DFT results

r²SCAN run on TaRhCoZn in I-4m2, at 20 GPa finished: a-axis lattice constant = 3.908 Å, lattice parameter c = 6.610 Å, crystal density = 13.43 g/cm³, ⟨dNN⟩ = 2.559 Å, shortest Rh–neighbor distance in the first coordination shell = 2.559 Å, longest Rh bond length in the first coordination shell = 2.763 Å
PBEsol run on orthorhombic Mn2Fe2InGa3 intermetallic in Fmmm (remark: not the ground state) finished: crystal density = 8.462 g/cm³, ⟨dNN⟩ = 2.649 Å, a-axis lattice constant = 7.447 Å, b-axis lattice constant = 7.537 Å, lattice parameter c = 7.629 Å, mean bond length at the Ga site for 12-fold coordination = 2.665 Å
PBEsol on HSE06 bands + SOC run on Sc2SSe2 in Immm, at 3 GPa finished: electron mobility averaged over all directions at 300 K = 122.9 cm²/Vs, isotropically averaged hole mobility (T = 300 K) = 173.3 cm²/Vs
DD-r²SCANH+SOC run on trigonal CsAgPbF6 (cesium silver lead fluoride) in P312 finished: calculated minimum vertical band gap = 6.273 eV
PBEsol run on Zn4Al3GaP4O4 in P1 finished: direction-averaged hole mass mh (harmonic mean) = 0.841 m0, G_VRH = 40.34 GPa, VRH-averaged elastic modulus E = 106.3 GPa, highest Γ-point phonon frequency of the simulation cell = 622.5 cm^-1, E_mix (ref. ZnGaPO and ZnAlPO, both Pca21) = 0.239 meV/atom, Poisson's ratio (Voigt–Reuss–Hill average) = 0.318
LDA run on monoclinic K2SnHfTe2Se2 in P2/m (remark: doubtful: it includes the strain energy of another functional's geometry) finished: formation energy from the elements = -0.93 eV/atom
PBEsol run on orthorhombic Ce2Zn2Al4SiGe in Amm2 finished: crystal density = 5.611 g/cm³, ⟨dNN⟩ = 2.575 Å, a-axis lattice constant = 5.809 Å, b-axis lattice constant = 5.806 Å, lattice parameter c = 10.88 Å, mean distance between the cerium site and the 16 closest atoms = 3.275 Å
r²SCAN run on tetragonal Ag4Pd4Ge (silver palladium germanide) in I4/mmm finished: formation energy from the elements = -0.09 eV/atom